Calculated properties

## ordered GaAs0.2Sb0.8 (space group Cm), (010) surface, 6.4 Å film
DFT (LDA) results
remark: doubtful: it includes the strain energy of another functional's geometry
E_surf: 0.70 J m⁻²

## C54-TiSi2, (010) surface, 8.3 Å film
revPBE results
remark: doubtful: it includes the strain energy of another functional's geometry
E_surf: 1.74 J m⁻²